- Fe$_{21}$Ga$_{9}$O$_{40}$ (C2): r2SCAN+U theoretical band-gap energy 0.65 eV
- Li$_{2}$RhGeO$_{6}$ (Pnn2): r2SCAN meta-GGA theoretical band-gap energy 0.60 eV
- NaBiAlOsO$_{6}$ (R3): HSE06 hybrid DFT theoretical band-gap energy 1.92 eV
- Nb6BiSb (F4132): HSE06 hybrid DFT theoretical band-gap energy 0.00 eV
- YBiCoO6 (P4/nmm): r2SCAN+U+rVV10 theoretical band-gap energy 0.00 eV
- Cu$_{3}$InO$_{3}$ (I4$_{1}$32): r2SCAN meta-GGA theoretical band-gap energy 0.50 eV
- zinc blende BeS: r2SCAN+rVV10 theoretical band-gap energy 3.52 eV [experiment: band gap 5.5 eV]
- Zr$_{6}$SnSi$_{2}$ (Immm): r2SCAN meta-GGA theoretical band-gap energy 0.00 eV
- KAuO$_{2}$ (Pmmm): HSE06 hybrid DFT theoretical band-gap energy 2.87 eV
- Zn$_{3}$PtO$_{5}$ (C2/m): r2SCAN meta-GGA theoretical band-gap energy 1.25 eV
- CoN$_{2}$ (Pa$\bar{3}$): DFT (PBEsol) theoretical band-gap energy 0.00 eV
- Ca$_{3}$AsP (Pnma): r2SCAN meta-GGA theoretical band-gap energy 1.31 eV
- Ba$_{2}$V$_{5}$Sb$_{5}$ (I4/m): r2SCAN meta-GGA theoretical band-gap energy 0.00 eV
- Sb$_{2}$SeBr (R$\bar{3}$m): r2SCAN+D4 (remark: without spin-orbit coupling) theoretical band-gap energy 0.14 eV
- chalcopyrite InAlAs$_{2}$: HSE06 hybrid DFT theoretical band-gap energy 1.57 eV
- InAlSb$_{2}$ (P$\bar{4}$m2): G0W0 with spin-orbit coupling theoretical band-gap energy 1.17 eV